Calculated properties

Task: estimate the r2SCAN on r2SCAN+rVV10 geometries result for a C atom (in C16H41HfN4; bonded to 3 H and C; C-C 1.53 Å; one of 7 alike) of reacted Hf(NEt2)4 (turned into C16H41HfN4 (with H from the slab, on O)) on OH-terminated amorphous SiO₂ (4.1 OH nm⁻²) (adsorption density 0.34 nm⁻²) (remark: one small patch, and a learned potential made the glass; the surface is metastable, as it has a lower form; other products may be lower).
Answer: ground-state Bader charge of C 0.09 e, Bader charge of C with the core hole (hole charge included) -1.08 e, Bader electrons gained by the adsorbate upon core-hole creation (overestimates the charge transfer) 0.03 and initial-state ΔBE(C 1s) range across like atoms (max − min) 0.78 eV

Q: What does r²SCAN give for a defect pair of C on the Al site and F on the O site (CAl–FO) in α-Al₂O₃ (space group R3̄c, #167) (charge 0, atom: C with 3 O at 1.49 to 1.52 Å and 1 Al at 2.11 Å, part of the defect)?
A: The ground-state Bader charge of C is 0.82 e.

Task: estimate the r2SCAN on r2SCAN+rVV10 geometries result for a C atom (in CO; bonded to O, and to Ru of the surface) of reacted W(CO)6 (split into C5O5W (on Ru) and CO (on Ru)) on Ru(0001), with a quarter layer of O in hcp hollows (2×2) (coverage 0.99 per nm²) (remark: other products may be lower).
Answer: ground-state Bader charge of C 0.89 e, Bader charge of C with the core hole (hole charge included) 0.23 e and Bader electrons gained by the adsorbate upon core-hole creation (overestimates the charge transfer) 1.10

Q: What does r2SCAN on r2SCAN+rVV10 geometries give for a C atom (in CH; bonded to H, and to 3 Rh of the surface) of reacted CH2 (split into CH (on Rh) and H (on Rh)) on clean Rh(111) surface (adsorption density 1.01 nm⁻²) (remark: other products may be lower)?
A: The ground-state Bader charge of C is -0.38 e, the Bader charge of C with the core hole (hole charge included) is -0.94 e and the Bader electrons gained by the adsorbate upon core-hole creation (overestimates the charge transfer) is 1.24.

Q: What does r2SCAN on r2SCAN+rVV10 geometries give for a C atom (in C12H13Ru; bonded to H, 2 C and Ru; one of 5 alike) of reacted (benzene)(1,3-cyclohexadiene)ruthenium (split into C12H13Ru (on Al and Ru) and H (on Ru)) on pristine RuAl (110) facet (adsorption density 1.00 nm⁻²) (remark: other products may be lower)?
A: The ground-state Bader charge of C is -0.15 e, the Bader charge of C with the core hole (hole charge included) is -1.22 e, the Bader electrons gained by the adsorbate upon core-hole creation (overestimates the charge transfer) is 0.82 and the initial-state ΔBE(C 1s) range across like atoms (max − min) is 0.18 eV.

Task: estimate the r2SCAN on r2SCAN+rVV10 geometries result for a C atom (bonded to 3 H and O) of intact adsorbed MeOH on bare, unpassivated amorphous InGaZnO₄ (adsorption density 0.86 nm⁻²) (remark: one small patch, and a learned potential made the glass).
Answer: ground-state Bader charge of C 0.47 e, Bader charge of C with the core hole (hole charge included) -0.61 e and Bader electrons gained by the adsorbate upon core-hole creation (overestimates the charge transfer) 0.13

Q: What does r2SCAN on r2SCAN+rVV10 geometries give for a C atom (in C4H10Al; bonded to 2 H, C and Al; one of 2 alike) of reacted AlEt3 (split into C4H10AlCl (with Cl from the slab, with no bond to the surface) and C2H5 (on Si)) on (2×1)-reconstructed Si(100) surface with each dimer atom capped by one Cl (adsorption density 0.85 nm⁻²) (remark: other products may be lower)?
A: The ground-state Bader charge of C is -0.69 e, the Bader charge of C with the core hole (hole charge included) is -1.37 e, the Bader electrons gained by the adsorbate upon core-hole creation (overestimates the charge transfer) is 0.13 and the initial-state ΔBE(C 1s) range across like atoms (max − min) is 0.10 eV.

Task: estimate the r2SCAN on r2SCAN+rVV10 geometries result for a C atom (in C3H7Si; bonded to 3 H and C) of reacted Si(nPr)Cl3 (split into C3H7Si (on Mo) and 3 × Cl (on Mo)) on clean Mo(110) surface (adsorption density 0.89 nm⁻²) (remark: other products may be lower).
Answer: ground-state Bader charge of C 0.02 e

Task: estimate the r2SCAN on r2SCAN+rVV10 geometries result for a C atom (bonded to H, N and C; one of 2 alike) of intact adsorbed pyridine on OH-terminated amorphous HfO₂ (6.7 OH nm⁻²) (adsorption density 0.84 nm⁻²) (remark: one small patch, and a learned potential made the glass).
Answer: ground-state Bader charge of C 0.53 e, Bader charge of C with the core hole (hole charge included) -0.71 e, Bader electrons gained by the adsorbate upon core-hole creation (overestimates the charge transfer) 0.15 and initial-state ΔBE(C 1s) range across like atoms (max − min) 0.10 eV

Task: estimate the r2SCAN on r2SCAN+rVV10 geometries result for a C atom (in C6H18N3Si; bonded to 3 H and N; C-N 1.45 Å) of reacted SiH(NMe2)3 (split into C6H18N3Si (on Ir) and H (on Ir)) on bare Ir(111) (coverage 0.98 per nm²) (remark: other products may be lower; the hole is probably overscreened in this small cell).
Answer: Bader charge of C with the core hole (hole charge included) -0.74 e and Bader electrons gained by the adsorbate upon core-hole creation (overestimates the charge transfer) 0.53

Q: What does r²SCAN give for As on the Si site (AsSi) in 4H-SiC (4H polytype, +1 charge state, Si site with 4 C neighbors at 1.88–1.89 Å)?
A: The average Bader charge of 4 C atoms 1.9 Å from the defect center is -2.24 e, the average Bader charge of 11 Si atoms 3.1 Å from the defect center is 2.74 e and the Q_C (Bader, single atom at r = 3.1 Å from the defect centre) is -2.73 e.

Q: What does r2SCAN on r2SCAN+rVV10 geometries give for a C atom (bonded to 3 H and Si; one of 3 alike) of intact adsorbed SiMe3(NMe2) on bare Co(0001) (coverage 1.19 per nm²) (remark: the hole is probably overscreened in this small cell)?
A: The Bader charge of C with the core hole (hole charge included) is -1.46 e and the Bader electrons gained by the adsorbate upon core-hole creation (overestimates the charge transfer) is 0.37.